Within DFT-HSE06, P_Se in stannite-type CdCu₂Se₄Sn (1/16 substitution) is found to have a computed maximum gap around the Fermi energy of 0.539 eV and a computed energy separation between the highest filled and lowest empty states of 0.000 eV. As measured, undoped CdCu2Se4Sn (tetragonal, I-42m) has a band gap of 0.96 eV. The (11-20) surface of LaRu (P63/mmc) (4.9 Å film) was studied in rev-vdW-DF2 (remark: doubtful: it includes the strain energy of another functional's geometry), where its surface energy equals 1.1 J/m².